DFT results

[vdW-DF2] Sc₄PdGa₃ (#25), Ta atom occupying a Sc lattice site (next to 7 Ga), 1 in every 16 substituted (remark: doubtful: it includes the strain energy of another functional's geometry): ΔE_sub = 1.43 eV
[DFT (PBEsol)] Ba₂LaAg₅S₆ (#12), Br atom occupying a S lattice site (next to 5 Ag), 1 in every 12 substituted (remark: doubtful: it relaxed to a cell whose proportions differ from the given one's by over 8%): ΔE_sub = 0.76 eV